## AuGaSe2 (P42/m), at 300 K
r2SCAN+rVV10 results
median velocity of phonons carrying heat along the worst-conducting direction: 0.73 km s⁻¹
median phonon lifetime (heat-carrying modes, minimum-κ direction): 17 ps

## Cl2CoO2Sr2 (I4/mmm), at 300 K
r2SCAN+U results
median velocity of phonons carrying heat along the worst-conducting direction: 1.6 km s⁻¹
median phonon lifetime (heat-carrying modes, minimum-κ direction): 8.7 ps